{"compound": "CmVS₃", "space_group": "Pnma", "method": "HSE06", "computed band gap [eV]": 0.9}
{"compound": "α-sodium monouranate", "method": "r²SCAN shifted to the HSE06 gap", "refractive index extrapolated to infinite wavelength": 1.88, "electronic contribution to the dielectric constant": 3.55, "589 nm refractive index": 1.93, "birefringence in the long-wavelength limit": 0.203, "birefringence value (Δn) at λ = 589 nm": 0.230, "Abbe coefficient": 28}
{"compound": "MnMo₂B₂", "space_group": "Immm", "method": "r2SCAN", "atomic volume [Å^3/atom]": 11}
{"compound": "RhPd₃Te₂", "space_group": "Ibam", "method": "r2SCAN", "orbital-resolved DOS at EF for Pd 4d (eV⁻¹ per Pd atom)": 0.49, "orbital-resolved DOS at EF for Rh 4d (eV⁻¹ per Rh atom)": 1.00, "orbital-resolved DOS at EF for Te 5s (eV⁻¹ per Te atom)": 0.088, "orbital-resolved DOS at EF for Te 5p (eV⁻¹ per Te atom)": 0.61}
{"compound": "Cr3C", "space_group": "Pnma", "method": "r2SCAN", "electric field gradient Vzz at C [×10²¹ V/m²]": -0.82, "(Vxx − Vyy)/Vzz at the C site": 0.02}
{"compound": "PtTe", "space_group": "Cmcm", "method": "r2SCAN", "imaginary part of the dielectric constant due to interband transitions at 3 eV": 10, "imaginary part of the dielectric constant due to interband transitions at 5 eV": 9.4}
{"compound": "CuAg₃Se₂", "space_group": "I4₁32", "method": "r²SCAN with spin–orbit coupling", "valence-band spin-splitting energy [meV]": 4, "energy separation of the spin-split conduction bands [meV]": 0.00}
{"compound": "Gd₂(C₃H₂O₆)₃·6H₂O", "space_group": "R32", "method": "HSE06", "computed band gap [eV]": 5.8}